{"formula": "SiB3", "sg": "Imma", "case": "interstitial H", "xc": "the study of a defect (r2SCAN, against HSE06's band edges)", "energy of formation of the defect with the Fermi energy at the gap centre, in the growth limit that favours it [eV]": 1.41}
{"formula": "Be2GeSiN4", "sg": "Pc, no. 7", "case": "B_{Si} defect", "xc": "the study of a defect (r2SCAN, against HSE06's band edges)", "energy of formation of the defect with the Fermi energy at the gap centre, in the growth limit that favours it [eV]": 0.72}
{"formula": "cubic spinel zinc thioaluminate", "case": "H_{i} defect", "xc": "the study of a defect (r2SCAN, against HSE06's band edges)", "energy of formation of the defect with the Fermi energy at the gap centre, in the growth limit that favours it [eV]": 1.90, "formation energy of interstitial H⁺ with the Fermi level at the valence band maximum [eV]": 0.19}
{"formula": "In2TeS4", "sg": "I4/m", "case": "Cd on In's site", "xc": "the study of a defect (r2SCAN+rVV10, against HSE06's band edges, with one trapped carrier's self-interaction removed)", "energy of formation of the defect with the Fermi energy at the gap centre, in the growth limit that favours it [eV]": 0.29}
{"formula": "Ba5Nb2O9(O2)", "sg": "C2/c, no. 15", "case": "H_{i} defect", "xc": "the study of a defect (r2SCAN, against HSE06's band edges)", "energy of formation of the defect with the Fermi energy at the gap centre, in the growth limit that favours it [eV]": 0.40}
{"formula": "ZnBe2Te3", "sg": "Cc, no. 9", "case": "Sb_{Te} defect", "xc": "the study of a defect (r2SCAN+rVV10, against HSE06's band edges, with one trapped carrier's self-interaction removed)", "energy of formation of the defect with the Fermi energy at the gap centre, in the growth limit that favours it [eV]": 0.14}
{"formula": "Ga2Ti2O7", "sg": "C2/c, no. 15", "case": "H_{i} defect", "xc": "the study of a defect (r2SCAN, against HSE06's band edges, with one trapped carrier's self-interaction removed)", "energy of formation of the defect with the Fermi energy at the gap centre, in the growth limit that favours it [eV]": -0.06}
{"formula": "wolframite-type gallium tantalate", "sg": "P2/c, no. 13", "case": "F_{i} defect", "xc": "the study of a defect (r2SCAN, against HSE06's band edges)", "energy of formation of the defect with the Fermi energy at the gap centre, in the growth limit that favours it [eV]": 3.30, "formation energy of interstitial F at mid-gap, referenced to elemental F [eV]": 0.53}
{"formula": "KCuS4", "sg": "C2/c", "case": "Ni on Cu's site", "xc": "the study of a defect (r2SCAN, against HSE06's band edges)", "energy of formation of the defect with the Fermi energy at the gap centre, in the growth limit that favours it [eV]": 0.91}
{"formula": "Cs2CuBi", "sg": "Cmcm, no. 63", "case": "H_{i} defect", "xc": "the study of a defect (r2SCAN, against HSE06's band edges)", "energy of formation of the defect with the Fermi energy at the gap centre, in the growth limit that favours it [eV]": 1.02}
{"formula": "BeGaAlO4", "sg": "R-3, no. 148", "case": "F_{i} defect", "xc": "the study of a defect (r2SCAN, against HSE06's band edges, with one trapped carrier's self-interaction removed)", "energy of formation of the defect with the Fermi energy at the gap centre, in the growth limit that favours it [eV]": 1.24, "formation energy of interstitial F at mid-gap, referenced to elemental F [eV]": -1.69}
{"formula": "Y3AsSe3", "sg": "Pm-3m", "case": "Cl on Se's site", "xc": "the study of a defect (r2SCAN+rVV10, against HSE06's band edges)", "energy of formation of the defect with the Fermi energy at the gap centre, in the growth limit that favours it [eV]": -0.41}
{"formula": "CaAgSCl", "sg": "Pnma, no. 62", "case": "Na_{Ca} defect", "xc": "the study of a defect (r2SCAN+rVV10, against HSE06's band edges)", "energy of formation of the defect with the Fermi energy at the gap centre, in the growth limit that favours it [eV]": -0.15}
{"formula": "Hg2CdTeSe2", "sg": "Cmc2_1, no. 36", "case": "H_{i} defect", "xc": "the study of a defect (r2SCAN+rVV10, against HSE06's band edges)", "energy of formation of the defect with the Fermi energy at the gap centre, in the growth limit that favours it [eV]": 0.95}
{"formula": "ZnGa2TiN4", "sg": "Pmn21", "case": "Mg on Ga's site", "xc": "the study of a defect (r2SCAN, against HSE06's band edges, with one trapped carrier's self-interaction removed)", "energy of formation of the defect with the Fermi energy at the gap centre, in the growth limit that favours it [eV]": 0.74}
{"formula": "Be2SiC2", "sg": "P4_2/nmc, no. 137", "case": "Li_{Be} defect", "xc": "the study of a defect (r2SCAN, against HSE06's band edges)", "energy of formation of the defect with the Fermi energy at the gap centre, in the growth limit that favours it [eV]": 1.16}
{"formula": "MgAs4", "sg": "P4_12_12, no. 92", "case": "H_{i} defect", "xc": "the study of a defect (r2SCAN+rVV10, against HSE06's band edges)", "energy of formation of the defect with the Fermi energy at the gap centre, in the growth limit that favours it [eV]": 1.57}
{"formula": "Ba4Be4Ge19", "sg": "I-43m, no. 217", "case": "P_{Ge} defect", "xc": "the study of a defect (r2SCAN, against HSE06's band edges)", "energy of formation of the defect with the Fermi energy at the gap centre, in the growth limit that favours it [eV]": -0.25}
{"formula": "MgPTe3", "sg": "R-3, no. 148", "case": "H_{i} defect", "xc": "the study of a defect (r2SCAN+rVV10, against HSE06's band edges)", "energy of formation of the defect with the Fermi energy at the gap centre, in the growth limit that favours it [eV]": 1.54}
{"formula": "Na15Mg4Al7Sn4O30", "sg": "C2, no. 5", "case": "F_{O} defect", "xc": "the study of a defect (r2SCAN, against HSE06's band edges)", "energy of formation of the defect with the Fermi energy at the gap centre, in the growth limit that favours it [eV]": 0.51}
{"formula": "ZnBeO2", "sg": "P4_12_12, no. 92", "case": "Au_{i} defect", "xc": "the study of a defect (r2SCAN, against HSE06's band edges)", "energy of formation of the defect with the Fermi energy at the gap centre, in the growth limit that favours it [eV]": 4.83, "formation energy of interstitial Au at mid-gap, referenced to elemental Au [eV]": 4.83}
{"formula": "HfSnO3", "sg": "R-3, no. 148", "case": "N_{O} defect", "xc": "the study of a defect (r2SCAN+rVV10, against HSE06's band edges, with one trapped carrier's self-interaction removed)", "energy of formation of the defect with the Fermi energy at the gap centre, in the growth limit that favours it [eV]": 1.44}
{"formula": "Cs2(N3)I", "sg": "I4/mmm, no. 139", "case": "C_{N} defect", "xc": "the study of a defect (r2SCAN+rVV10, against HSE06's band edges)", "energy of formation of the defect with the Fermi energy at the gap centre, in the growth limit that favours it [eV]": 1.67}
{"formula": "RbKLa2S4", "sg": "Pnma, no. 62", "case": "Ca_{La} defect", "xc": "the study of a defect (r2SCAN+rVV10, against HSE06's band edges, with one trapped carrier's self-interaction removed)", "energy of formation of the defect with the Fermi energy at the gap centre, in the growth limit that favours it [eV]": 0.14}